Calculated properties

Q: What does DD-RSH-CAM give for interstitial Pd in alpha-tellurium(IV) oxide (remark: a lower state may be missing; this method missed its lab check on levels)?
A: The E_ZPL (hole capture, initial charge 0) is 2.86 eV, the reorganisation energy λ for hole capture by a centre of charge 0 is 1.57 eV, the mean phonon energy ħω for hole capture at q = 0 is 37 meV, the lower bound on the Huang–Rhys factor S for hole capture in charge state 0 is 42.8, the classical activation energy for non-radiative capture of a hole by the defect with charge 0 is 0.27 eV and the emission peak energy for radiative hole capture in charge state 0 is 1.29 eV.

Q: What does rev-vdW-DF2 give for Ru(PF₃)₅ adsorbed on H-precovered Ru(0001) with 7.5 H atoms per nm² (surface cell area 1.59 nm²)?
A: The longest ruthenium-phosphorus bond length in the adsorbate is 2.26 Å and the longest fluorine-phosphorus bond length in the adsorbate is 1.59 Å.

Q: What does rev-vdW-DF2//r²SCAN+rVV10 give for the reaction O-H* + AlMe3 → O-AlMe2* + CH4 (first ligand exchange) on hydroxylated hexagonal La2O3(0001), with 10.0 OH per nm² (1.20 nm² cell) (remark: r2SCAN+rVV10 missed its lab check on barriers)?
A: The Ea from the adsorbed state is 0.72 eV and the ΔE‡ measured from the infinitely separated reactants is -1.30 eV.

Q: What does r²SCAN+rVV10 on r²SCAN geometries give for one impact of a neutral 25 eV Kr atom on clean Cu(111) (θ = 0°, trajectory passing 0.71 Å from one outermost Cu and 1.90 Å from a second outermost Cu, substrate at 0 K, snapshot at the projectile's peak force) (remark: not checked against measurements; one trajectory, not a mean)?
A: The system potential energy measured from that of the unperturbed target and the free projectile is 10.84 eV.

Task: estimate the ωB97M-V/C-PCM//B3LYP-D4 result for the aqueous cleavage of the Si-O bond of Si(OH)2-O in the ring Si(OH)2O(SiH2O) (a cluster model of strained SiO2) by HF with HCl (3 further explicit waters, etchant at 1 mol/L, its parts already together, associative path) (remark: this method missed its lab check).
Answer: ΔG of the reactant complex vs. separated reactants (25 °C) 14.2 kJ/mol, Gibbs free energy of the first transition state (Si-F bond formation) relative to the separated reactants at 25 °C 29.9 kJ/mol and ΔGPC relative to isolated reactants (T = 25 °C) -111.7 kJ/mol

Q: What does optB86b-vdW on r²SCAN geometries give for a La atom occupying a Ta lattice site in trigonal Ta₂C (ditantalum carbide) (P3̄m1) (chemical potentials bounded by the elemental phases or spontaneous vacancy formation, competing compounds not considered) (remark: not checked against measurements)?
A: The defect formation energy of dissolved La, Ta-rich chemical potentials, bulk La reference is 4.38 eV and the defect formation energy of dissolved La, C-rich chemical potentials, bulk La reference is 3.38 eV.

Task: estimate the DFT-r2SCAN result for cubic W (wolfram) (Pm3̄n) (A15-type, [100] tensile loading, transverse and shear stresses relaxed).
Answer: volumetric strain at a tensile strain of 1% 0.6 %, volumetric strain at a tensile strain of 2.5% 1.5 %, volumetric strain at a tensile strain of 5% 3.1 %, volumetric strain at a tensile strain of 7.5% 4.6 %, volumetric strain at a tensile strain of 10% 6.0 % and volumetric strain at a tensile strain of 12.5% 7.3 %

Task: estimate the rev-vdW-DF2//r²SCAN+rVV10 result for the reaction Ga(CH3)3(g) → Ga(CH3)2* + CH3* (dissociative adsorption; Ga(CH3)2 goes to the P atom and CH3 to the In atom) at two bonded surface atoms (bare In and bare P) on bare A face of InP(111) reconstructed with 2×2 periodicity (1.80 nm² surface cell) (remark: r2SCAN+rVV10 missed its lab check on barriers).
Answer: Ea from the adsorbed state 0.21 eV, ΔE‡ measured from the infinitely separated reactants -0.42 eV, reverse reaction barrier 0.65 eV and maximum uphill energy along the reaction pathway, from any state to any later one 0.21 eV

Task: estimate the rev-vdW-DF2 result for cyclo[C(CH3)CCCHCH(O)] adsorbed on Ir(100).
Answer: net adsorbate charge (Bader partitioning of the electron density) -0.89 e, adsorption-induced work function shift Δφ for a surface area of 1.19 nm² per adsorbate -0.72 eV and highest harmonic vibrational frequency of the adsorbate 3075 cm^-1

Q: What does DFT-HSE06 give for a Mo atom occupying a Zn lattice site in cubic ordered Mg₀.₂₅Zn₀.₇₅Se (P4̄3m) (chemically ordered alloy) (remark: a charge may not be stable)?
A: The minimum stable charge q_min is -1 e.

Task: estimate the DFT-HSE06 result for a complex of a vacancy on the N sublattice and a B atom occupying a Ga lattice site in wurtzite gallium mononitride (net spin moment: 1 μB for charge +2, 0 μB for charge +1, metastable defect configuration for charge +1) (remark: one charge is never the lowest (negative U); such values missed their lab check).
Answer: full width at half maximum of the emission band at 0 K for electron capture at charge +2 0.42 eV

Q: What does DFT-r2SCAN give for an O atom (bonded to 2 In and 1 Zn; 2.98 Å from the defect) at an O vacancy holding one H (charge -1; as H on metal; the missing O was bonded to 3 In and 1 Zn; nearest metals Zn at 1.7 Å, In at 1.9 Å, In at 2.0 Å, In at 2.4 Å and Ga at 3.7 Å) in amorphous In-Ga-Zn-O (In:Ga:Zn = 2:1:1) (remark: not checked against measurements; a learned potential made the glass; it may ionize in a larger cell; metals trap two of the electrons, and in HSE06 such forms are almost never as stable as charge +1; without the cell's charged background, about 0.2 eV higher per unit of positive charge; with the core hole its sign may differ)?
A: The initial-state contribution to the O 1s binding energy shift from the average over O atoms in the defect-free film is -0.64 eV and the defect-induced initial-state shift in the O 1s binding energy of the same atom is 0.09 eV.